First-principles data

compound, space group, method, result
Cu2MnGa, Fm-3m, r2SCAN, site moments (Cu) 0.04 μB; site moments (Mn) 3.80 μB; site moments (Ga) -0.06 μB
CaLa2Ni3Pt6, #166, r2SCAN, site moments (La) -0.04 μB; site moments (Pt) 0.09 μB